{"formula": "tetragonal NbRh", "sg": "P4/mmm", "case": "Bi_Nb, 1 in 16", "xc": "DFT (r2SCAN)", "lattice parameter along the a axis [Å]": 2.861, "lattice parameter c [Å]": 3.860, "doped-site bond distance d_avg, averaged over the 12 nearest neighbours [Å]": 2.877, "change in average atomic volume [%]": 1.062}
{"formula": "monoclinic Ni5V", "sg": "C2/m", "xc": "DFT (r2SCAN)", "lattice parameter along the a axis [Å]": 7.897, "unit-cell parameter b [Å]": 3.456, "lattice parameter c [Å]": 4.986, "ρ [g cm⁻³]": 8.889, "average nearest-neighbour interatomic distance [Å]": 2.449, "lattice parameter β (conventional cell) [deg]": 109.0}
{"formula": "VTeSe4", "case": "Sb substituting for Se (site 2 of 2) in a sheet, 1 in 24", "xc": "DFT (PBEsol)", "remark": "doubtful", "lattice parameter along the a axis [Å]": 5.868, "unit-cell parameter b [Å]": 16.71, "separation of the outermost nuclei along the surface normal [Å]": 4.237, "doped-site bond distance d_avg, averaged over the 3 nearest neighbours [Å]": 2.831}
{"formula": "rhombohedral gallium(II) sulfide", "sg": "R-3m", "case": "Bi_S, 1 in 26", "xc": "r2SCAN+D3(BJ)", "lattice parameter along the a axis [Å]": 3.623, "lattice parameter c [Å]": 23.21, "doped-site bond distance d_avg, averaged over the 3 nearest neighbours [Å]": 2.627, "change in average atomic volume [%]": 1.829}
{"formula": "monoclinic Al2GeMg3O8", "sg": "Cm", "xc": "DFT (r2SCAN)", "lattice parameter along the a axis [Å]": 16.79, "unit-cell parameter b [Å]": 3.052, "lattice parameter c [Å]": 5.667}
{"formula": "monoclinic CSi8Sn", "sg": "Cm", "xc": "DFT (r2SCAN)", "lattice parameter along the a axis [Å]": 6.554, "unit-cell parameter b [Å]": 3.784, "lattice parameter c [Å]": 15.82}
{"formula": "wolframite indium tantalate", "sg": "P2/c", "case": "Zn_In, 1 in 4", "xc": "DFT (r2SCAN)", "lattice parameter along the a axis [Å]": 4.801, "unit-cell parameter b [Å]": 5.796, "lattice parameter c [Å]": 5.138, "doped-site bond distance d_avg, averaged over the 6 nearest neighbours [Å]": 2.118, "change in average atomic volume [%]": -1.483}
{"formula": "monoclinic HfS4W", "sg": "P21", "xc": "DFT (PBEsol)", "lattice parameter along the a axis [Å]": 5.701, "unit-cell parameter b [Å]": 6.247, "lattice parameter c [Å]": 5.898, "ρ [g cm⁻³]": 7.835, "average nearest-neighbour interatomic distance [Å]": 2.446, "lattice parameter β (conventional cell) [deg]": 98.11}
{"formula": "rhombohedral AgNiTe2", "sg": "R-3m", "case": "Mg_Ag, 1 in 7", "xc": "DFT (r2SCAN)", "lattice parameter along the a axis [Å]": 3.837, "lattice parameter c [Å]": 20.49, "doped-site bond distance d_avg, averaged over the 6 nearest neighbours [Å]": 2.973, "change in average atomic volume [%]": 0.413}
{"formula": "Zr3AlO", "sg": "Cmcm", "xc": "DFT (r2SCAN)", "lattice parameter along the a axis [Å]": 3.390, "unit-cell parameter b [Å]": 11.43, "lattice parameter c [Å]": 8.902, "ρ [g cm⁻³]": 6.098, "average nearest-neighbour interatomic distance [Å]": 2.405, "mean interatomic distance between aluminum and its 8 nearest neighbouring atoms [Å]": 2.866}
{"formula": "monoclinic Ba6SSe5", "sg": "C2/m", "case": "Cl_Se (site 2 of 3), 1 in 20", "xc": "DFT (r2SCAN)", "lattice parameter along the a axis [Å]": 8.077, "unit-cell parameter b [Å]": 14.00, "lattice parameter c [Å]": 8.085, "doped-site bond distance d_avg, averaged over the 6 nearest neighbours [Å]": 3.386, "change in average atomic volume [%]": -0.523}
{"formula": "MgZn6Te7", "sg": "R3m", "xc": "DFT (PBEsol)", "lattice parameter along the a axis [Å]": 4.318, "lattice parameter c [Å]": 74.44}